DFT results

Calculations on ScHfO in P4/nmm with GGA-PBEsol yield a resistivity at 300 K of 46 μΩ cm.
Calculations on ScSbS in P4/nmm with GGA-PBEsol yield a resistivity at 300 K of 13 μΩ cm.